Calculated properties

Formula  System  expt.  Theory  Calculated smallest direct gap [eV]
6H-SiC  starting from P63mc structure 2  SiC (3C, F-43m): smallest direct gap = 6.0 eV (298 K)  HSE03  3.914